compound & case & functional & shortest P-S distance [Å] & S-P-S angle [degrees] \\
\hline
gaseous PS2⁺ & singlet, rearranged, cation of: phosphorus disulfide & ωB97X-D3(BJ) & 1.981 & 66 \\